DFT results

[DD-RSH-CAM] BiSbTe₃ [P2/m], Al dopant on a Sb site (Al_Sb), ordered alloy: nearest-neighbour Al–Te distance, charge state 0 = 2.80 Å, displacement of Al from the lattice site in charge state 0 = 0.17 Å